Calculated properties

SrCu₂ (space group I4₁/amd) by HSE06 -> incompressibility 43 GPa
Ba₂Ge (space group Fm-3m) by PBEsol -> incompressibility 23 GPa
LaPt₄Ag (space group P-6m2) by PET-MAD-S 1.6 (machine-learned potential) -> incompressibility 159 GPa
Lu₂Sc₄Bi₃Te₃ (space group C2/m) by PET-OMAD-S (machine-learned potential) -> incompressibility 60 GPa
Mg₂Y (space group I4/mmm) by optB88-vdW -> incompressibility 36 GPa
TaNiSi₄ (space group R-3m) by PET-OMAD-S (machine-learned potential) -> incompressibility 154 GPa
YScB₄ (space group Pmmm), (1,1) superlattice by vdW-DF2 -> incompressibility 162 GPa
LiGaSn₂O₆ (space group R3) by SevenNet-0+D3(BJ) (machine-learned potential) -> incompressibility 143 GPa
MgScIrPt (space group F-43m) by PBEsol -> incompressibility 158 GPa
GaAlB₂AsP₃ (space group Pm) by PET-OMat-S (machine-learned potential) -> incompressibility 101 GPa
In₃Al₂P₂As₃ (space group Imm2) by MACE-MPA-0 (machine-learned potential) -> incompressibility 67 GPa
Mg₄Pt₃AuSb₄ (space group P-43m) by r2SCAN -> incompressibility 96 GPa